HISS predicts that GeMn2Sn (space group I4mm) (remark: doubtful: the run may have ended in a false, metastable or unconverged electronic or spin state) has a V/N of 14.8 Å3/atom.
B3PW91 gives HgNaSe (space group C2/m) (+2% uniaxial strain along [001]) a calculated band-gap energy of 2.35 eV.
r2SCAN gives HfMoSe6Sn (space group P3m1) a density of states N(E) averaged over approximately EF ± 0.2 eV of 0.200 states/eV per atom.
PBEsol predicts that CaIn7Ir2 (space group I4/mmm) (remark: without LO-TO splitting) has a highest Γ-point phonon frequency of 210 cm⁻¹.